Computed values

Task: estimate the r²SCAN result for CaRu2Ge2 (I4/mmm).
Answer: volume 18.1 Å³/atom

Task: estimate the r²SCAN result for Sn24O47 (Amm2) (no spin).
Answer: density 6.87 g/cm³ and cohesive energy 4.81 eV/atom

Q: What does r²SCAN give for the (211) surface of LuRh2Tl (Fm-3m)?
A: The work function is 3.74 eV.

Task: estimate the r²SCAN result for L21 Rh2MnGe.
Answer: energy of the cheapest swap of two unlike atoms 0.98 eV

Q: What does r²SCANh give for Ca8Ge7AsO24 (P-1)?
A: The largest atomic moment is 0.18 μB and the magnetisation is 0.03 T.

Task: estimate the r²SCAN+rVV10 result for AgMg2InS4 (Cm).
Answer: volume 23.2 Å³/atom

Q: What does r²SCAN give for H_{i} in ErPdZn (P-62m) (remark: 4f moments left out)?
A: The binding energy of one added H atom is 0.26 eV, the volume that one added H atom takes up is 3.8 Å³ and the change of the cell's net moment with one H atom added is 0.00 μB.

Task: estimate the HSE06 result for stannite CuZn2GaSe4 (I-42m).
Answer: calculated least direct gap 1.85 eV

Q: What does r²SCAN give for Zr2Fe3Al (P63/mmc)?
A: The lead of the lowest order, collinear or not, over parallel spins is 15 meV per magnetic atom.

Q: What does r²SCAN give for La2O2(CO3) (C2/c)?
A: The volume is 14.4 Å³/atom.

Task: estimate the r²SCAN+rVV10 result for Hf4N5 (I4/m).
Answer: volume 12.4 Å³/atom

Task: estimate the r²SCAN result for a (10-11) slab of Nb6Ni6Zn (R-3m).
Answer: surface energy 2.52 J/m2